Simulation summary

ordered Mg₀.₅Hg₀.₅F₂ (space group P2₁/c) / DD-r2SCANH with spin-orbit coupling / lowest direct band-to-band transition energy minus band gap in DD-r2SCANH: 0.09 eV
Cu₂ZnSiTeS₃ (space group Cm) / DD-r2SCANH with spin-orbit coupling / lowest direct band-to-band transition energy minus band gap in DD-r2SCANH: 0.03 eV
Mg₂Ge₃O₈ (space group C2/m) / DD-r2SCANH with spin-orbit coupling / lowest direct band-to-band transition energy minus band gap in DD-r2SCANH: 0.27 eV
BaTi₄O₉ (space group Pmmn) / DD-r2SCANH with spin-orbit coupling / lowest direct band-to-band transition energy minus band gap in DD-r2SCANH: 0.25 eV
ordered Sr₀.₂₅Ca₀.₇₅O (space group C2/m) / DD-r2SCANH with spin-orbit coupling / lowest direct band-to-band transition energy minus band gap in DD-r2SCANH: 0.30 eV
NaSbS2 (space group C2/m) / DD-r2SCANH with spin-orbit coupling / lowest direct band-to-band transition energy minus band gap in DD-r2SCANH: 0.00 eV
CuMgInTe₃ (space group Cm) / DD-r2SCANH with spin-orbit coupling / lowest direct band-to-band transition energy minus band gap in DD-r2SCANH: 0.00 eV
ScTa₃O₉ (space group P2₁/m) / DD-r2SCANH with spin-orbit coupling / lowest direct band-to-band transition energy minus band gap in DD-r2SCANH: 0.09 eV
Lu2TiO5 (space group Cmcm) / DD-r2SCANH with spin-orbit coupling / lowest direct band-to-band transition energy minus band gap in DD-r2SCANH: 0.08 eV
CuZn₂AlS₄ (space group I-42m) / DD-r2SCANH with spin-orbit coupling / lowest direct band-to-band transition energy minus band gap in DD-r2SCANH: 0.00 eV
Rb₂Pd₃S₄ (space group Fmmm) / DD-r2SCANH with spin-orbit coupling / lowest direct band-to-band transition energy minus band gap in DD-r2SCANH: 0.14 eV
LaOSe (space group Cmce) / DD-r2SCANH with spin-orbit coupling / lowest direct band-to-band transition energy minus band gap in DD-r2SCANH: 0.87 eV
Pb₂IClF₂ (space group P4/nmm) / DD-r2SCANH with spin-orbit coupling / lowest direct band-to-band transition energy minus band gap in DD-r2SCANH: 0.00 eV
zabuyelite (Li2CO3) (space group C2/c) / DD-r2SCANH / lowest direct band-to-band transition energy minus band gap in DD-r2SCANH: 0.13 eV
InNbO4 (space group P2/c) / DD-r2SCANH with spin-orbit coupling / lowest direct band-to-band transition energy minus band gap in DD-r2SCANH: 0.15 eV
spinel MgSc₂S₄ / DD-r2SCANH / lowest direct band-to-band transition energy minus band gap in DD-r2SCANH: 0.00 eV
Ag2InAlTe4 (space group I-4) / DD-r2SCANH with spin-orbit coupling / lowest direct band-to-band transition energy minus band gap in DD-r2SCANH: 0.00 eV
Sr3Sn2O7 (space group Cmc21) / DD-r2SCANH with spin-orbit coupling / lowest direct band-to-band transition energy minus band gap in DD-r2SCANH: 0.14 eV
NaBiO₃ (space group Pnma) / DD-r2SCANH with spin-orbit coupling / lowest direct band-to-band transition energy minus band gap in DD-r2SCANH: 0.00 eV
La2ZrO5 (space group Pnma) / DD-r2SCANH with spin-orbit coupling / lowest direct band-to-band transition energy minus band gap in DD-r2SCANH: 0.00 eV
AgZnGaS₃ (space group P2₁) / DD-r2SCANH with spin-orbit coupling / lowest direct band-to-band transition energy minus band gap in DD-r2SCANH: 0.00 eV
elpasolite Cs₂AgInCl₆ / DD-r2SCANH with spin-orbit coupling / lowest direct band-to-band transition energy minus band gap in DD-r2SCANH: 0.00 eV
CaMgO₂ (space group Pmmn) / DD-r2SCANH / lowest direct band-to-band transition energy minus band gap in DD-r2SCANH: 0.00 eV
Pb₂Ti₃O₈ (space group Cm) / DD-r2SCANH with spin-orbit coupling / lowest direct band-to-band transition energy minus band gap in DD-r2SCANH: 0.27 eV